DFT results

When a (100)-oriented tetragonal Hf$_2$Ni$_2$Sn surface in No. 136 (10.5 Å thick film) is calculated with r2SCAN meta-GGA, the average distance from each atom to its closest neighbor is 2.574 Å, the separation of the film's two opposite outermost atomic planes is 9.190 Å and the minimum interatomic distance is 2.471 Å.
When a two-dimensional (2D) nanosheet of monoclinic PtSn$_2$Nb$_2$S$_{10}$ in No. 8 (1L) is calculated with r2SCAN+D3(BJ), the average distance from each atom to its closest neighbor is 2.426 Å, the thickness between the outermost atoms is 3.155 Å, the lattice parameter along the a axis is 3.565 Å and the length of lattice vector b is 31.86 Å.
We ran r2SCAN meta-GGA on a (100)-oriented tetragonal ordered LaSe$_{0.8}$S$_{0.2}$ surface in No. 139 (6.3 Å thick film) and found that its average distance from each atom to its closest neighbor is 2.951 Å, its separation of the film's two opposite outermost atomic planes is 4.397 Å and its minimum interatomic distance is 2.826 Å.
When the (10-10) surface of LaScPt2Ge2 in P-3m1 (11.3 Å film) is calculated with DFT (PBEsol), the average distance from each atom to its closest neighbor is 2.651 Å, the separation of the film's two opposite outermost atomic planes is 10.15 Å and the minimum interatomic distance is 2.436 Å.
We ran r2SCAN meta-GGA on a (10$\bar{1}$0)-oriented hexagonal CaPtSn surface in No. 189 (12.7 Å thick film) and found that its average distance from each atom to its closest neighbor is 2.826 Å, its separation of the film's two opposite outermost atomic planes is 11.41 Å and its minimum interatomic distance is 2.683 Å.
When a (100)-oriented tetragonal Ti$_2$Ga$_3$ surface in No. 83 (15.5 Å thick film) is calculated with r2SCAN meta-GGA, the average distance from each atom to its closest neighbor is 2.655 Å, the separation of the film's two opposite outermost atomic planes is 14.76 Å and the minimum interatomic distance is 2.574 Å.
When a (100)-oriented tetragonal SrPdSb surface in No. 109 (4.5 Å thick film) is calculated with r2SCAN meta-GGA, the average distance from each atom to its closest neighbor is 2.766 Å, the separation of the film's two opposite outermost atomic planes is 3.068 Å and the minimum interatomic distance is 2.589 Å.
When a (11$\bar{2}$0)-oriented rhombohedral CdInAsS surface in No. 160 (8.5 Å thick film) is calculated with HSE06 hybrid DFT, the average distance from each atom to its closest neighbor is 2.532 Å, the separation of the film's two opposite outermost atomic planes is 7.165 Å and the minimum interatomic distance is 2.467 Å.